Simulation summary

1. PdNi [R-3m], (11-20) surface, 6.6 Å film: GGA-PBE (remark: doubtful: it includes the strain energy of another functional's geometry) surface formation energy 1.67 J/m2
2. Pt2Rh, (0001) film, about 14 Å thick ({111} on the underlying cubic axes), with Au for the outermost Pt: LDA DOS near E$_{F}$ (about ±0.2 eV) 1.598 states/eV per atom